Calculations on the reaction F* + aniline → NHPh* + HF on a-Al2O3 surface covered with fluorine at 7.2 atoms/nm² (1.11 nm² cell) with r²SCAN+rVV10 (remark: one patch of a glass that a learned potential made; the slab has a lower form) yield a Bader charge of the reacting Al atom at the transition state of 2.58 e, a Bader charge of the reacting F atom at the transition state of -0.79 e, a Bader charge of the reacting N atom at the transition state of -1.49 e and a Bader charge of the reacting H atom at the transition state of 0.68 e.